crystal, symmetry, theory, bulk modulus [GPa], observed
ordered Sc0.8Ga0.2N, R-3m, PET-OMAD-S (machine-learned potential), 193, -
SrZrZn4Sb4, P2/m, PET-OMat-S (machine-learned potential), 50, -
CsPbClBr2, P4/mmm, LDA, 27, -
silicon-XII, -, PBE, 80, "bulk modulus 108 GPa (Si-XII (r8), pressure derivative fixed at 5, compression)"
TaHfC2, P4/mmm, PBEsol, 300, -
KCdBi, P4/nmm, SevenNet-0 (machine-learned potential), 13, -
ordered Sn0.5Ge0.25Si0.25O2, Cmmm, PBE, 204, -
wurtzite ZnTe, P63mc, LDA, 54, "ZnTe (zincblende, F-43m): bulk modulus 51 GPa"